Computed values

GdBiS3 [Cm] was studied in rMS-RPBEl (remark: doubtful: it includes the strain energy of another functional's geometry), where its enthalpy of formation equals -1.05 eV/atom.
InSn [Pmmn] was studied in OFR2 (remark: doubtful: it includes the strain energy of another functional's geometry), where its enthalpy of formation equals 0.08 eV/atom.